compound	symmetry	system	method	remark	result	lab value
B1 Li1 Mg1 O3	P-1	-	r2SCAN	-	unit cell dimension a 5.052 Å; b lattice parameter 5.134 Å; c lattice constant 5.752 Å; theoretical density 2.625 g/cm3; average nearest-neighbor distance 1.568 Å	-
YLu3Zn2In2	I4mm	-	r2SCAN	-	V/N 23.1 Å^3/atom	-
LiScSn2O6 (lithium scandium tin oxide)	R3	-	r²SCAN+rVV10	-	calculated min. direct gap 3.537 eV	-
NaLi2I3Br6	C2/m	-	PBEsol	-	theoretical density 3.854 g/cm3; average nearest-neighbor distance 2.734 Å; unit cell dimension a 7.403 Å; b lattice parameter 12.90 Å; c lattice constant 8.505 Å; lattice angle β of the conventional cell 107.9 °	-
KIrSe2	R3m	-	r2SCAN	-	minimum optical phonon frequency ω_min at the Γ point (imaginary modes negative) 99.67 cm-1	-
ScIn2AlN4 (scandium indium aluminum nitride)	C2/m	-	PET-OMat-S (machine-learned potential)	without LO-TO splitting	highest Γ-point phonon frequency 595 cm-1	-
KCoSe2 (potassium cobalt selenide)	R3m	-	PET-OMat-S (machine-learned potential)	-	minimum optical phonon frequency ω_min at the Γ point (imaginary modes negative) 92.13 cm-1	-
TlPbGaF6	P3	-	HSE06+BSE	-	electron–hole binding energy of the lowest direct excitonic state 0.798 eV; first bright exciton energy E_X 4.914 eV; refractive index at λ = 589 nm from the Bethe–Salpeter equation 1.891	-
Bi1 Nb2 O8 Sb1	Cm	-	MGGAC	doubtful	direction-averaged hole mass m_h (harmonic mean) 2.606 m_e	-
BaAu2O4	I41/a	+2.4% uniaxial strain along [001]	PBEsol	without LO-TO splitting	highest Γ-point phonon frequency 602 cm-1	-
intermetallic Zr5Al	Cmmm	-	r²SCAN+rVV10	-	E_form -0.18 eV/atom	-
AlNbO4 (aluminum niobium oxide)	F-43m	fixed AlVO4 cell	evGW0@PBEsol	-	calculated min. direct gap 7.725 eV	-
Al2 As1 In4 P1 Sb4	C2	under an applied pressure of 2 GPa	PBEsol	-	minimum optical phonon frequency ω_min at the Γ point (imaginary modes negative) 32.24 cm-1	-
Ba1 P2 S8 Ti1	P-3	+4.5% (0001) biaxial strain	r2SCAN	-	minimum optical phonon frequency ω_min at the Γ point (imaginary modes negative) 40.57 cm-1	-
SrCa2Al2As4	C2/m	-	HISS	-	V/N 26.5 Å^3/atom	-
NbZnI4 (niobium zinc iodide)	C2/m	-	r²SCAN+D3(BJ)	without LO-TO splitting	highest Γ-point phonon frequency 214 cm-1	-
MnHfF6 (manganese hafnium fluoride)	R-3	-	PBEsol	-	stiffness matrix element C44 31.43 GPa; largest atomic spin magnetic moment 4.370 μB; Voigt-Reuss-Hill Poisson ratio ν_VRH 0.101; polycrystalline longitudinal sound velocity 3.324 km s⁻¹; shear sound speed (polycrystalline) 2.214 km s⁻¹; Debye temperature from elastic constants 279.6 K	-
intermetallic TiNbGaAl	Pmmm	+1% (100) biaxial strain	optB86b-vdW	-	V/N 16.1 Å^3/atom	-
Cd5 S3 Se1 Te1	R3m	-	r2SCAN	doubtful: the gap is so narrow that the bands may be inverted	direction-averaged hole mass m_h (harmonic mean) 0.272 m_e	-
Ti2VC3 (titanium vanadium carbide)	P-3m1	-	PET-OMAD-S (machine-learned potential)	-	bulk elastic modulus 250 GPa	-
intermetallic Fe2CuAl3	P4/mmm	+1.5% [110] uniaxial strain	r2SCAN	doubtful: the cells may be in different spin or electronic states, so their differences needn't come from the stated change	V/N 12.4 Å^3/atom	-
MgCu2Se2 (magnesium copper selenide)	P-3m1	-	GAM	-	minimum optical phonon frequency ω_min at the Γ point (imaginary modes negative) 23.94 cm-1	-
NaLiIn2Te4 (sodium lithium indium telluride)	I-4	-	PET-OMAD-S (machine-learned potential)	-	V/N 35.3 Å^3/atom	-
intermetallic La2PtCuZn4	Amm2	-	r2SCAN	-	V/N 19.5 Å^3/atom	-
Cs6OTeS	P3m1	-	optPBE-vdW	-	Debye temperature from elastic constants 118.8 K	-
Fr2PtH2	I4/mmm	-	r2SCAN	-	unit cell dimension a 4.520 Å; c lattice constant 13.61 Å; theoretical density 7.679 g/cm3; average nearest-neighbor distance 2.279 Å; average nearest-neighbor distance around Fr (CN = 5) 3.217 Å	-
Be2CdHgS4 (beryllium cadmium mercury sulfide)	I-4	-	PBEsol	without LO-TO splitting	highest Γ-point phonon frequency 542 cm-1	-
C1 Ge4 Si1	P3m1	-	PET-OMat-S (machine-learned potential)	without LO-TO splitting	highest Γ-point phonon frequency 609 cm-1	-
zincblende AlP	-	strained +1.5% in shear between [110] and [001]	PBEsol	without LO-TO splitting	highest Γ-point phonon frequency 436 cm-1	unstrained AlP (zincblende, F-43m): zone-centre TO phonon 54.5 meV
Sr2Cu2TiSe5 (strontium copper titanium selenide)	C2/m	-	PBEsol	-	E_form -1.17 eV/atom	-
wurtzite AlN	P63mc	+2.25% shear strain between [0001] and [11-20]	optB88-vdW	-	energy difference ΔE with respect to the unstrained lattice 1.947 meV atom⁻¹; tangential stress 2.636 GPa	-
Y2PBi	P4/nmm	-	r2SCAN	-	E_form -1.11 eV/atom	-